{"compound": "AgSn₂", "space_group": "#140", "method": "r²SCAN-L", "volume [Å³ per atom]": 24}
{"compound": "Hf₃Zr₃Rh₄Cu₂", "space_group": "#139", "method": "r²SCAN", "volume [Å³ per atom]": 17}
{"compound": "PbCdSe₂", "space_group": "#166", "method": "PET-MAD-S 1.6 (machine-learned potential)", "volume [Å³ per atom]": 26}
{"compound": "LiNbO3-type MgSnO₃", "method": "TM", "volume [Å³ per atom]": 11}
{"compound": "Hg₂Zn₃Se₄Te", "space_group": "#160", "method": "Stillinger-Weber (force field)", "volume [Å³ per atom]": 26}
{"compound": "Cd₂ZnSe₃", "space_group": "#119", "method": "PET-OMat-S+D3(BJ) (machine-learned potential)", "volume [Å³ per atom]": 27}
{"compound": "Y₂LuAlO₆", "space_group": "#148", "system": "-1% equibiaxial strain in (101̄0)", "method": "SevenNet-l3i5+D3(BJ) (machine-learned potential)", "volume [Å³ per atom]": 12}
{"compound": "BaCaMgTe₃", "space_group": "#63", "method": "vdW-DF3-opt2", "volume [Å³ per atom]": 34}
{"compound": "YMgLa2", "space_group": "Fm-3m", "method": "optB88-vdW", "volume [Å³ per atom]": 32}
{"compound": "Ba₂AlNbO₆", "space_group": "#225", "system": "+3% [111] uniaxial strain", "method": "r²SCAN", "volume [Å³ per atom]": 13}
{"compound": "NaIn₂Cl₃", "space_group": "#12", "method": "r²SCAN", "volume [Å³ per atom]": 29}
{"compound": "B2PAs", "space_group": "Pmc21", "system": "+1.2% biaxial strain in the (001) plane", "method": "rSCAN", "volume [Å³ per atom]": 13}
{"compound": "Cs₂KYCl₆", "space_group": "#225", "method": "PET-OMat-S (machine-learned potential)", "volume [Å³ per atom]": 36}
{"compound": "Lu₃SeS₂", "space_group": "#164", "method": "HSE06", "volume [Å³ per atom]": 20}
{"compound": "In₃N₂P", "space_group": "#157", "method": "r²SCAN", "volume [Å³ per atom]": 19}
{"compound": "Cu₂AgAlS₄", "space_group": "#121", "method": "PET-OMAD-S (machine-learned potential)", "volume [Å³ per atom]": 19}
{"compound": "Na6Ga2As3P", "space_group": "Cm", "method": "LDA", "remark": "doubtful: it relaxed to a cell whose proportions differ from the given one's by over 8%", "volume [Å³ per atom]": 22}
{"compound": "NiAu₇", "space_group": "#225", "method": "HSE06", "volume [Å³ per atom]": 17}
{"compound": "RuAg", "space_group": "#123", "method": "PBEsol", "volume [Å³ per atom]": 15}
{"compound": "AsNO", "space_group": "#145", "method": "PBEsol", "volume [Å³ per atom]": 13}
{"compound": "RbTaF6", "space_group": "Fm-3m", "system": "+1% uniaxial strain along [111]", "method": "PBEsol", "volume [Å³ per atom]": 26}
{"compound": "BaAuCuZn", "space_group": "#160", "method": "r²SCAN+SOC", "volume [Å³ per atom]": 24}
{"compound": "half-Heusler TiCoSb", "space_group": "F-43m", "system": "+1.5% biaxial strain in the (001) plane", "method": "PBEsol", "volume [Å³ per atom]": 17}
{"compound": "SnZrICl₅", "space_group": "#1", "method": "HSE06", "remark": "doubtful: this method may have relaxed the cell to another structure than the given one", "volume [Å³ per atom]": 33}